Calculated properties

| Compound | Symmetry | System | Method | Remark | ²⁵Mg HFC principal component Aii (smallest in magnitude) [MHz] | Intermediate-magnitude principal value of the ²⁵Mg hyperfine tensor [MHz] | Largest-magnitude principal value of the ²⁵Mg hyperfine tensor [MHz] |
|---|---|---|---|---|---|---|---|
| m-ZrO₂ | - | C(O)-Mg(Zr) associate, charge -1, spin 1/2, on the O site with 3 Zr at a mean 2.09 Å, about C1 symmetry, nucleus: Mg with 6 O at 2.03 to 2.43 Å and 1 C at 2.50 Å, part of the defect, 2.5 Å from the atom with the most spin | HSE06 | this charge is never the stable one; the isotropic part lacks core polarization | 0.36 | 0.65 | 0.87 |
| tetragonal SrTiO3 | I4/mcm | F on O's site next to Mg on Ti's site, charge 0, spin 1/2, on the O site with 4 Sr and 2 Ti at a mean 2.49 Å, about C1 symmetry, nucleus: Mg with 5 O at 1.99 to 2.04 Å and 1 F at 2.02 Å, part of the defect, 2.04 Å from the atom with the most spin | HSE06 | this charge is never the stable one; some of the distortion may be the host's own; the isotropic part lacks core polarization | 1.75 | 2.52 | 2.56 |
| h-BN | - | Mg(B)-O(N) associate, at the measured lattice, charge +1, spin 1/2, about Cs symmetry, nucleus: Mg with 1 O at 1.95 Å and 3 N at 1.95 to 2.12 Å, part of the defect, 1.95 Å from the atom with the most spin | HSE06 | the isotropic part lacks core polarization | 9.13 | 10.9 | 11.3 |
| baddeleyite-type HfO₂ | - | Mg(Hf)-Zr(Hf) associate, charge -1, spin 1/2, about C1 symmetry, nucleus: Mg with 6 O at 2.02 to 2.24 Å, part of the defect, 2.17 Å from the atom with the most spin | HSE06 | this charge is never the stable one; the isotropic part lacks core polarization | 1.46 | 2.20 | 2.22 |
| rock-salt MgO | - | Sc(Mg)-Vac(O) associate, charge 0, spin 1/2, about C2v symmetry, nucleus: Mg with 5 O at 2.07 to 2.14 Å, 2.93 Å from the atom with the most spin, mean of 2 alike | HSE06 | the isotropic part lacks core polarization | -19.2 | -19.2 | -23.6 |
| wurtzite GaN | P63mc | F on N's site next to Mg on Ga's site, charge 0, spin 1/2, about C1 symmetry, nucleus: Mg with 1 F at 1.99 Å and 3 N at 2.01 to 2.02 Å, part of the defect, 3.32 Å from the atom with the most spin | HSE06 | this charge is never the stable one; the isotropic part lacks core polarization | -1.28 | -1.32 | -2.97 |
| α-Al2O3 | R-3c | Hf on Al's site next to Mg on Al's site, charge -1, spin 1/2, about C3 symmetry, nucleus: Mg with 6 O at 1.96 to 2.13 Å, part of the defect, 2.78 Å from the atom with the most spin | HSE06 | the isotropic part lacks core polarization | 0.26 | 0.26 | -0.93 |
| diamond (C) | - | Al(C)-Mg(C) associate, charge +1, spin 1, about C3v symmetry, nucleus: Mg with 6 C at 1.99 to 2.25 Å and 1 Al at 2.12 Å, part of the defect, 1.99 Å from the atom with the most spin | HSE06 | the isotropic part lacks core polarization | 12.7 | 12.7 | 18.0 |